Calculated properties

## model SiOCH: methylated a-SiO2, 2.8 Si-CH3 nm⁻², 1.4 OH nm⁻², hydridodimethylaluminium adsorbed, 1.45 nm² surface unit cell, gas-phase pressure of 10 Pa
transition-state theory on ωB97M-V//r2SCAN+rVV10 results
remark: not checked against measurements; one patch of a glass that a learned potential made; the slab may have a lower form
log10 of the equilibrium fractional coverage of the molecular (non-dissociated) precursor state at 250 °C, ignoring its reactions: -3.6

## free-standing TiO2(001) thin film (rutile, P42/mnm, 10 cation layers), (2×2) surface cell of 84 Å², 4 H2O adsorbed per side
LDA on r2SCAN+rVV10 geometries results
remark: not checked against measurements; sensitive to the arrangement of H
magnitude of the vacuum potential step across the slab: 0.01 eV

## AlN in the layered hexagonal phase, with the layers constrained to be flat, εxx = εyy = -3% referred to the wurtzite phase's (0001) plane
HSE06 on r2SCAN+rVV10 geometries results
remark: not checked against measurements
relative energy (wurtzite film = 0): 700.5 meV per formula unit

## t-ZrO2:Fe (P42/nmc) with 12.5% Fe on the cation sublattice and 3.12% charge-compensating V_O on the O sublattice, relaxed lattice parameters and positions (zero stress), one Zr28Fe4O62 SQS, no configurational averaging
DFT-HSE06 results
remark: not checked against measurements; the tetragonal cell is distorted, and is tetragonal only on average
ε∞ (mean): 4.75

## CaRhIn (Pnma), r2SCAN-relaxed structure, b < a < c
r2SCAN + spin-orbit coupling + Boltzmann transport with a constant mean free path results
remark: not checked against measurements
transverse ordinary magnetoresistance Δρ/ρ0 (three-axis mean, B × mean free path = 100 T·nm): 4.1 %
transverse ordinary magnetoresistance Δρ/ρ0 (three-axis mean, B × mean free path = 1000 T·nm): 72 %
longitudinal orbital magnetoresistance Δρ/ρ at Bℓ = 100 T nm, averaged over three axes: 1.4 %
longitudinal orbital magnetoresistance Δρ/ρ at Bℓ = 1000 T nm, averaged over three axes: 21 %

## amorphous multicomponent oxide with In, Ga and Zn cations in a mole ratio of 1:4:1, O atom (bonded to 1 In and 2 Ga at 1.82 to 2.11 Å), sample 2, generated by quenching, no defect introduced
r2SCAN with semicore states results
remark: such values missed their lab check; a learned potential made the glass
C_Q(¹⁷O): 3.49 MHz

## monoclinic HfO2 (P2_1/c), H–F defect pair (H_i–F_i), charge +1, C1 symmetry, local vibrational mode: the 3rd highest of 3, a bend or wag of H across its bond to O
DFT-r2SCAN results
remark: may lie within the host's longitudinal optical band
fraction of the mode's kinetic energy localized on the defect's H atom: 0.83
fractional contribution to the kinetic energy of the mode from one oxygen atom located 0.97 Å from the defect hydrogen: 0.05

## m-HfO2 (space group P21/c) with substitutional Y at 3.12% and Sc at 3.12% of cation sites plus charge-compensating vacancies at 1.56% of O sites, relaxed lattice parameters and positions (zero stress), one Hf30YScO63 SQS, no configurational averaging
HSE06 on r2SCAN+rVV10 geometries results
remark: not checked against measurements
top of the occupied states relative to that of the polar Pca2_1 phase, anion-aligned: 0.01 eV
CBM relative to the polar Pca21 phase's CBM, anion-aligned: 0.18 eV